Simulation summary

compound	symmetry	method	result
Zn3AgPt2	No. 123	r2SCAN	interband ε_2 averaged over 800–2500 nm 26
cadmium chlorapatite (Cd5P3O12Cl)	-	r2SCAN shifted to the HSE06 gap	n_∞ 1.79; clamped-ion dielectric permittivity ε(∞) 3.21; real part of the complex refractive index at 589 nm 1.81; birefringence Δn at long wavelengths 0.002; birefringence value (Δn) at λ = 589 nm 0.002; Abbe number 52
ReCoBa2O6	No. 225	r2SCAN+U	density-of-states mass of conduction electrons 5.8 m_e; N_C (300 K) 3.5e+20 cm⁻³; splitting between the lowest CB and the next like-spin CB 0.05 eV; energy separation to the opposite-spin conduction band minimum 0.26 eV; m_h* 1.4 m_e; m*_DOS,h 7.5 m_e
K2Np2S5	Cmce	r2SCAN	formation energy -1.76 eV atom⁻¹